A surface Zn atom (bonded to 2 F and O, and to Cl of the adsorbate; 1.3 Å below the adsorbate-free surface's top heavy atom) beside reacted BCl3 (split into BCl2 (on O) and Cl (on Zn)) on fluorinated wurtzite ZnO(10-10), with 11.9 F per nm² (coverage 0.75 per nm²) was studied in HSE06 ΔSCF on r2SCAN+rVV10 geometries (remark: its lab check passed, but had no case like this; the surface is metastable, as it has a lower form; other products may be lower), where its ΔBE(Zn 2p3/2) vs. the substrate peak equals 0.70 eV.